hybrid DFT (HSE06) run on zinc blende Si₀.₅Ge₀.₅, sulfur-on-silicon substitution, an ordered alloy, charge +1, spin 1/2, about Td symmetry, nucleus: Si with 4 Ge at 2.39 to 2.41 Å, 2.39 Å from the atom with the most spin, mean of 12 alike (remark: the isotropic part lacks core polarization) finished: ²⁹Si HFC Axx (principal value of smallest magnitude) = 3.52 MHz, intermediate-magnitude principal value of the ²⁹Si hyperfine tensor = 3.98 MHz, largest-magnitude principal value of the ²⁹Si hyperfine tensor = 4.49 MHz
hybrid DFT (HSE06) run on Si, complex formed by cobalt in an interstitial position and substitutional gallium, charge 0, spin 1, about C3v symmetry, nucleus: Si with 4 Si at 2.35 to 2.36 Å, 4.52 Å from the atom with the most spin, mean of 3 alike (remark: the isotropic part lacks core polarization) finished: ²⁹Si HFC Axx (principal value of smallest magnitude) = -3.36 MHz, intermediate-magnitude principal value of the ²⁹Si hyperfine tensor = -3.49 MHz, largest-magnitude principal value of the ²⁹Si hyperfine tensor = -4.77 MHz
hybrid DFT (HSE06) run on 4H-SiC (P6₃mc), complex formed by a vacancy on the silicon sublattice and a sulfur-on-carbon substitution, 4H polytype, charge -1, spin 1/2, on the hexagonal site of C and the quasi-cubic site of Si, about C1 symmetry, nucleus: Si with 4 C at 1.84 to 1.91 Å, 1.84 Å from the atom with the most spin (remark: the isotropic part lacks core polarization) finished: ²⁹Si HFC Axx (principal value of smallest magnitude) = 33.2 MHz, intermediate-magnitude principal value of the ²⁹Si hyperfine tensor = 33.7 MHz, largest-magnitude principal value of the ²⁹Si hyperfine tensor = 35.4 MHz
hybrid DFT (HSE06) run on β-Si₃N₄, complex formed by a titanium-on-silicon substitution and a phosphorus-on-silicon substitution, charge -2, spin 1/2, about C1 symmetry, nucleus: Si with 4 N at 1.67 to 1.77 Å, 2.96 Å from the atom with the most spin (remark: the isotropic part lacks core polarization) finished: ²⁹Si HFC Axx (principal value of smallest magnitude) = -20.2 MHz, intermediate-magnitude principal value of the ²⁹Si hyperfine tensor = -20.9 MHz, largest-magnitude principal value of the ²⁹Si hyperfine tensor = -23.2 MHz
hybrid DFT (HSE06) run on HfSiO₄ (I4₁/amd), complex formed by a lanthanum-on-hafnium substitution and an aluminum-on-silicon substitution, charge -1, spin 1/2, about C1 symmetry, nucleus: Si with 4 O at 1.62 to 1.64 Å, 2.95 Å from the atom with the most spin (remark: the isotropic part lacks core polarization) finished: ²⁹Si HFC Axx (principal value of smallest magnitude) = 5.29 MHz, intermediate-magnitude principal value of the ²⁹Si hyperfine tensor = 6.50 MHz, largest-magnitude principal value of the ²⁹Si hyperfine tensor = 6.98 MHz
hybrid DFT (HSE06) run on alpha-quartz SiO₂ (P3₂21), complex formed by potassium in an interstitial position and a magnesium-on-silicon substitution, charge 0, spin 1/2, about C1 symmetry, nucleus: Si with 4 O at 1.60 to 1.63 Å, 1.63 Å from the atom with the most spin (remark: HSE06, which gave the structure, may spread the hole too far; the isotropic part lacks core polarization) finished: ²⁹Si HFC Axx (principal value of smallest magnitude) = 23.2 MHz, intermediate-magnitude principal value of the ²⁹Si hyperfine tensor = 26.0 MHz, largest-magnitude principal value of the ²⁹Si hyperfine tensor = 26.3 MHz
hybrid DFT (HSE06) run on Si₂N₂O (Cmc2₁), complex formed by antisite nitrogen on the oxygen sublattice and antisite nitrogen on the oxygen sublattice, charge +1, spin 1/2, about Cs symmetry, nucleus: Si with 4 N at 1.69 to 1.84 Å, 2.7 Å from the atom with the most spin, mean of 2 alike (remark: the isotropic part lacks core polarization) finished: ²⁹Si HFC Axx (principal value of smallest magnitude) = 11.0 MHz, intermediate-magnitude principal value of the ²⁹Si hyperfine tensor = 12.8 MHz, largest-magnitude principal value of the ²⁹Si hyperfine tensor = 14.3 MHz